Computed values

- Cs2HgSn (P3121): DFT-HSE06 calculated minimum direct energy gap 1.13 eV
- zirconium triselenide (ZrSe3) (P2_1/m): DFT-HSE06 calculated minimum direct energy gap 1.38 eV
- strontium iodide (SrI2) (Pnma): DFT-HSE06 calculated minimum direct energy gap 4.46 eV
- calcium beryllium nitride Ca2BeN2 (Ibam): DFT-HSE06 calculated minimum direct energy gap 2.75 eV
- TlIF6 (R3): DFT-HSE06 calculated minimum direct energy gap 5.61 eV
- Al(CO3)(OH)·H2O (Pc): DFT-HSE06 calculated minimum direct energy gap 7.11 eV, ρ_calc 2.31 g cm⁻³, decomposition energy (negative if stable) 26 meV per atom
- sodium cadmium hydride Na2CdH4 (Pbam): DFT-r2SCAN calculated minimum direct energy gap 2.64 eV
- lithium tetrafluoroaurate (LiAuF4) (C2/m): DFT-HSE06 calculated minimum direct energy gap 4.46 eV, ρ_calc 5.74 g cm⁻³, decomposition energy (negative if stable) 24 meV per atom